First-principles data

We ran r²SCAN-D4//ωB97X-D3(BJ) on the gas-phase EI fragmentation pathway Cr(CO)<sub>5</sub>(N<sub>2</sub>) + e⁻ → [Cr(CO)<sub>5</sub>]⁺ + N<sub>2</sub> + 2e⁻ (remark: a ground state's spin is unsure) and found that its thermochemical threshold energy at 0 K is 9.39 eV.
When the gas-phase dissociative ionization e⁻ + Cu(OH)(iPr-amd) → Cu(OH)⁺ + iPr-amd + 2 e⁻ (iPr-amd: N,N'-diisopropylacetamidinato) is calculated with ωB97M-V//ωB97X-D3(BJ) (remark: not checked against measurements), the thermochemical threshold energy at 0 K is 11.98 eV.
We ran r²SCAN-D4//ωB97X-D3(BJ) on the gas-phase dissociative ionization e⁻ + P(SMe)3 → P(SMe)2⁺ + SMe + 2 e⁻ (remark: not checked against measurements) and found that its thermochemical threshold energy at 0 K is 9.19 eV.
When the gas-phase dissociative ionization e⁻ + SeCl(NMe2) → SeCl + NMe2⁺ (rearranged) + 2 e⁻ is calculated with B2GP-PLYP-D3(BJ)//ωB97X-D3(BJ) (remark: not checked against measurements), the thermochemical threshold energy at 0 K is 8.09 eV.
We ran PBE0-D3(BJ)//ωB97X-D3(BJ) on the gas-phase dissociative electron attachment e⁻ + Co(EtCp)F → CoF + EtCp⁻ (remark: not checked against measurements; a ground state's spin is unsure) and found that its thermochemical threshold energy at 0 K is 1.90 eV.
We ran PBE0-D3(BJ)//ωB97X-D3(BJ) on the gas-phase EI fragmentation pathway Fe(C<sub>6</sub>H<sub>6</sub>)(C<sub>4</sub>H<sub>6</sub>) + e⁻ → [Fe(C<sub>4</sub>H<sub>6</sub>)]⁺ + C<sub>6</sub>H<sub>6</sub> + 2e⁻ (ligand: butadiene) (remark: not checked against measurements; the double hybrid and the other functionals disagree) and found that its thermochemical threshold energy at 0 K is 7.90 eV.
We ran B2GP-PLYP-D3(BJ)//ωB97X-D3(BJ) on the gas-phase dissociative electron attachment e⁻ + Cu(acac)(NMe3) → Cu(acac)⁻ + NMe3 (acac: acetylacetonato) (remark: not checked against measurements) and found that its thermochemical threshold energy at 0 K is 1.12 eV.
We ran CCSD(T)//ωB97X-D3(BJ) on the gas-phase dissociative electron attachment e⁻ + PhPO3H2 → C6H6O3P⁻ (SMILES [O]P(=O)(O)c1ccccc1) + H (parent molecule: phenylphosphonic acid) (remark: not checked against measurements) and found that its thermochemical threshold energy at 0 K is 0.56 eV.
When the gas-phase dissociative electron attachment e⁻ + VCp(OH) → VCp + OH⁻ is calculated with CCSD(T)//ωB97X-D3(BJ) (remark: not checked against measurements), the thermochemical threshold energy at 0 K is 3.76 eV.
When the gas-phase ion-pair formation e⁻ + PMe2(tBu) → PMe2⁻ + tBu⁺ + e⁻ is calculated with PBE0-D3(BJ)//ωB97X-D3(BJ) (remark: not checked against measurements), the thermochemical threshold energy at 0 K is 8.87 eV.
When the gas-phase dissociative electron attachment e⁻ + MgCp(NHtBu) → MgCp + NHtBu⁻ is calculated with ωB97M-V//ωB97X-D3(BJ) (remark: not checked against measurements), the thermochemical threshold energy at 0 K is 2.66 eV.
We ran PBE0-D3(BJ)//ωB97X-D3(BJ) on the gas-phase dissociative ionization e⁻ + Nb(O)HEt2 → Nb(O)HEt⁺ + C2H5 + 2 e⁻ (remark: not checked against measurements) and found that its thermochemical threshold energy at 0 K is 9.85 eV.
When the gas-phase dissociative electron attachment e⁻ + SnMe2(OMe)2 → SnMe(OMe)2⁻ + CH3 is calculated with CCSD(T)//ωB97X-D3(BJ) (remark: not checked against measurements), the thermochemical threshold energy at 0 K is 0.46 eV.
When the gas-phase dissociative ionization e⁻ + TeH(hmds) → TeH + hmds⁺ (rearranged) + 2 e⁻ (hmds: bis(trimethylsilyl)amido) is calculated with ωB97M-V//ωB97X-D3(BJ) (remark: not checked against measurements), the thermochemical threshold energy at 0 K is 7.84 eV.
We ran CCSD(T)//ωB97X-D3(BJ) on the gas-phase dissociative ionization e⁻ + ReOF5 → ReF5 + O⁺ + 2 e⁻ (remark: not checked against measurements; some of this molecule's thresholds have a large triples correction) and found that its thermochemical threshold energy at 0 K is 18.57 eV.
When the gas-phase dissociative electron attachment e⁻ + Sc(OEt)3 → Sc(OEt)2 + OEt⁻ is calculated with r²SCAN-D4//ωB97X-D3(BJ) (remark: not checked against measurements), the thermochemical threshold energy at 0 K is 3.15 eV.
When the gas-phase dissociative electron attachment e⁻ + TaCl3(OiPr)2 → TaCl3(OiPr) + OiPr⁻ is calculated with ωB97M-V//ωB97X-D3(BJ) (remark: not checked against measurements), the thermochemical threshold energy at 0 K is 2.55 eV.
When the gas-phase dissociative electron attachment e⁻ + PMe2(NEtMe) → PMe(NEtMe) + CH3⁻ is calculated with PBE0-D3(BJ)//ωB97X-D3(BJ) (remark: not checked against measurements), the thermochemical threshold energy at 0 K is 2.93 eV.
We ran r²SCAN-D4//ωB97X-D3(BJ) on the gas-phase dissociative ionization e⁻ + IrCp(vtms) → Ir(vtms)⁺ (rearranged) + Cp + 2 e⁻ (vtms: vinyltrimethylsilane) (remark: not checked against measurements) and found that its thermochemical threshold energy at 0 K is 9.84 eV.
We ran CCSD(T)//ωB97X-D3(BJ) on the gas-phase ion-pair formation e⁻ + MgCl(OtBu) → Mg(OtBu)⁺ (rearranged) + Cl⁻ + e⁻ (remark: not checked against measurements) and found that its thermochemical threshold energy at 0 K is 8.35 eV.
We ran PBE0-D3(BJ)//ωB97X-D3(BJ) on the gas-phase dissociative ionization e⁻ + CrO2H(NMe2) → Cr(O)H(NMe2) + O⁺ + 2 e⁻ (remark: not checked against measurements; the double hybrid and the other functionals disagree) and found that its thermochemical threshold energy at 0 K is 18.71 eV.
We ran r²SCAN-D4//ωB97X-D3(BJ) on the gas-phase dissociative electron attachment e⁻ + Mg(EtCp)F → Mg(EtCp) + F⁻ (remark: not checked against measurements) and found that its thermochemical threshold energy at 0 K is 2.70 eV.
When the gas-phase dissociative ionization e⁻ + CrO2(NMe2)2 → CrO(NMe2)2 + O⁺ + 2 e⁻ is calculated with r²SCAN-D4//ωB97X-D3(BJ) (remark: not checked against measurements; the double hybrid and the other functionals disagree), the thermochemical threshold energy at 0 K is 19.42 eV.
When the gas-phase ion-pair formation e⁻ + GaMe(NMe2)2 → GaMe(NMe2)⁻ + NMe2⁺ (rearranged) + e⁻ is calculated with ωB97M-V//ωB97X-D3(BJ) (remark: not checked against measurements), the thermochemical threshold energy at 0 K is 7.66 eV.
We ran CCSD(T)//ωB97X-D3(BJ) on the gas-phase ion-pair formation e⁻ + NiCl2(OMe2) → NiCl2⁻ + Me2O⁺ + e⁻ (remark: not checked against measurements) and found that its thermochemical threshold energy at 0 K is 7.87 eV.
We ran CCSD(T)//ωB97X-D3(BJ) on the dissociative attachment process e + WClBr4 → Cl⁻ + WBr4 in the gas phase (remark: not checked against measurements; some of this molecule's thresholds have a large triples correction) and found that its thermochemical threshold energy at 0 K is -0.89 eV.
We ran r²SCAN-D4//ωB97X-D3(BJ) on the gas-phase dissociative ionization e⁻ + P(OH)(OiPr)2 → P(OH)(OiPr)⁺ + OiPr + 2 e⁻ (remark: not checked against measurements) and found that its thermochemical threshold energy at 0 K is 10.32 eV.
We ran B2GP-PLYP-D3(BJ)//ωB97X-D3(BJ) on the gas-phase dissociative ionization e⁻ + WCl5(thf) → WCl5 + THF⁺ + 2 e⁻ (thf: tetrahydrofuran) (remark: not checked against measurements) and found that its thermochemical threshold energy at 0 K is 10.51 eV.
We ran ωB97M-V//ωB97X-D3(BJ) on the gas-phase dissociative ionization e⁻ + La(NH2)(NEtMe)2 → La(NH2)(NEtMe) + NEtMe⁺ (rearranged) + 2 e⁻ (remark: not checked against measurements) and found that its thermochemical threshold energy at 0 K is 8.69 eV.
We ran ωB97M-V//ωB97X-D3(BJ) on the gas-phase dissociative ionization e⁻ + Zr(OMe)4(OMe2) → Zr(OMe)4⁺ + Me2O + 2 e⁻ (remark: not checked against measurements) and found that its thermochemical threshold energy at 0 K is 9.46 eV.
We ran ωB97M-V//ωB97X-D3(BJ) on the gas-phase dissociative electron attachment e⁻ + Mo(NCMe)2 → Mo(NCMe)⁻ + MeCN (NCMe: acetonitrile) (remark: not checked against measurements; a ground state's spin is unsure) and found that its thermochemical threshold energy at 0 K is 1.08 eV.
When the gas-phase dissociative ionization e⁻ + SbMe2(OSiMe3) → SbMe2⁺ + OSiMe3 + 2 e⁻ is calculated with r²SCAN-D4//ωB97X-D3(BJ) (remark: not checked against measurements), the thermochemical threshold energy at 0 K is 11.13 eV.